Simulation summary

r2SCAN ΔSCF on r2SCAN+rVV10 geometries gives an N atom (in C6H20AlN3; bonded to H, 2 C and Al) of reacted Al(NMe2)3 (turned into C6H20AlN3 (with H2 from the slab, on O)) on amorphous SiO₂ with 4.1 OH groups/nm² (adsorbate coverage of 0.69 per nm²) (remark: its lab check passed, but had no case like this; one small patch, and a learned potential made the glass; the surface is metastable, as it has a lower form; other products may be lower) a core-level N 1s binding energy (from the vacuum level of the adsorbate-free surface, calibrated to one measured line) of 406.71 eV. PBEsol ΔSCF on r2SCAN+rVV10 geometries gives a surface N atom (bonded to 3 Al, and to Al of the adsorbate; 1.7 Å below the adsorbate-free surface's top heavy atom) beside the adsorbed product of the step N-H* + AlMe2(OiPr) → N-AlMe(OiPr)* + CH4 on AlN(101̄0) with one NH₂ adsorbed at each top-layer Al site and one H at each top-layer N site (adsorbate coverage of 1.08 per nm²) (remark: its lab check passed, but had no case like this; the product may have lower forms) a core-level N 1s binding energy (from the vacuum level of the adsorbate-free surface, calibrated to one measured line) of 401.05 eV and a core-level N 1s binding-energy shift (relative to the substrate's own line) of 0.11 eV. HSE06 ΔSCF on r2SCAN+rVV10 geometries gives an N atom (in C4H13HfN2; bonded to 2 C and Hf) of the adsorbed product of the step O-Hf(NMe2)3* → O-HfH(NMe2)2* + MeN=CH2 (earlier: Hf(NMe2)4 binds at O-H and loses NMe2 as HNMe2) on hydroxylated monoclinic HfO2(-111), with 2.3 terminal OH and 2.3 bridging OH per nm² (coverage 0.76 per nm²) (remark: its lab check passed, but had no case like this; the product may have lower forms) a core-level N 1s binding energy (from the vacuum level of the adsorbate-free surface, calibrated to one measured line) of 402.74 eV. PBEsol ΔSCF on r2SCAN+rVV10 geometries gives an N atom (bonded to N, and to Zn of the surface) of intact adsorbed N2O on bare, unpassivated amorphous InGaZnO₄ (adsorbate coverage of 0.86 per nm²) (remark: its lab check passed, but had no case like this; one small patch, and a learned potential made the glass; less sure, as electrons probably drifted into a level that the hole pulls down) a core-level N 1s binding energy (from the vacuum level of the adsorbate-free surface, calibrated to one measured line) of 407.97 eV. r2SCAN ΔSCF on r2SCAN+rVV10 geometries gives a surface N atom (bonded to 2 H and 2 Si; donating 2 H bonds to N; 1.4 Å below the adsorbate-free surface's top heavy atom) beside the adsorbed product of the step N-TaCl4* + NH3 → N-TaCl3(NH2)* + HCl (earlier: TaCl5 binds at N-H and loses Cl as HCl) on β-Si3N4(0001) with 6.0 NH2 and 6.0 NH per nm² (coverage 0.67 per nm²) (remark: its lab check passed, but had no case like this; the product may have lower forms) a core-level N 1s binding energy (from the vacuum level of the adsorbate-free surface, calibrated to one measured line) of 402.80 eV, a core-level N 1s binding-energy shift (relative to the substrate's own line) of 2.38 eV, an initial-state part of the N 1s shift (relative to the substrate's own line) of 1.93 eV and a final-state (screening) part of the N 1s shift (relative to the substrate's own line) of 0.45 eV. PBEsol ΔSCF on r2SCAN+rVV10 geometries predicts that an N atom (in C4H12N2Ti; bonded to 2 C and Ti, and to Ru of the surface) of the adsorbed product of the step Ti(NMe2)3* → Ti(NMe2)2* + NMe2* (earlier: Ti(NMe2)4 dissociates at its bond to NMe2) on clean Ru(0001) surface (adsorbate coverage of 0.99 per nm²) (remark: its lab check passed, but had no case like this; the product may have lower forms) has a core-level N 1s binding energy (from the Fermi level, calibrated to one measured line) of 398.51 eV. HSE06 ΔSCF on r2SCAN+rVV10 geometries predicts that a surface N atom (bonded to 2 H and Ga, and to Hf of the adsorbate; 0.1 Å above the adsorbate-free surface's top heavy atom) beside the adsorbed product of the step N-H* + HfCl4 → N-HfCl3* + HCl on GaN(101̄0) with one NH₂ adsorbed at each top-layer Ga site and one H at each top-layer N site (adsorbate coverage of 1.01 per nm²) (remark: its lab check passed, but had no case like this; the product may have lower forms) has a core-level N 1s binding energy (from the vacuum level of the adsorbate-free surface, calibrated to one measured line) of 403.09 eV and a core-level N 1s binding-energy shift (relative to the substrate's own line) of 1.91 eV.